DFT results

We ran optB88-vdW on a two-dimensional structure of Al2Bi2As3I3 (remark: doubtful) and found that its ionization potential (IP) is 5.35 eV.
We ran SevenNet-0 (machine-learned potential) on BaSr3HF7 (space group #38) and found that its G_VRH is 25.40 GPa and its isotropic Young's modulus in the Voigt–Reuss–Hill (VRH) scheme is 65.99 GPa.
When ordered Hg0.2Zn0.8S (space group #160) is calculated with PBEsol, the cell length a is 3.848 Å, the c is 47.66 Å, the theoretical density is 5.073 g/cc, the avg. NN distance rNN is 2.336 Å, the minimum first-shell distance around Zn is 2.304 Å and the maximum first-shell Zn–neighbour separation r_max is 2.344 Å.
We ran PW91 on CeMo2CSi2 (space group P4/mmm) (+1.5% biaxial strain in the (110) plane) (remark: doubtful) and found that its average DOS within approximately ±0.2 eV of the Fermi level is 0.807 states/eV per atom.